Calculated properties

bare NiAl(110), surface Ni atom (bonded to H, 6 Al and 4 Ni; 0.2 Å below the adsorbate-free surface's top heavy atom; one of 3 alike) beside reacted trisilylamine (split into H7NSi3 (on Al and Ni) and 2 × H (on Ni)), coverage 1.08 per nm² by PBEsol ΔSCF on r2SCAN+rVV10 geometries (remark: its lab check passed, but had no case like this; other products may be lower) => core-level Ni 2p3/2 binding energy (from the Fermi level, calibrated to one measured line) 852.81 eV, core-level Ni 2p3/2 binding-energy shift (relative to the substrate's own line) -0.06 eV
bare NiSi (010) substrate (Pnma axes, b < a, c), surface Ni atom (bonded to 4 Si, and to C and In of the adsorbate; 0.4 Å above the adsorbate-free surface's top heavy atom) beside intact adsorbed InMe3, 0.89 nm⁻² coverage by RPBE ΔSCF on r2SCAN+rVV10 geometries (remark: its lab check passed, but had no case like this; the thin slab distorts; the surface is metastable, as it has a lower form; partly dissociated, with a bond stretched by over 18%; its calibration, in a metal, may not carry over; at best metastable, as a reacted form is lower) => core-level Ni 2p3/2 binding energy (from the Fermi level, calibrated to one measured line) 853.14 eV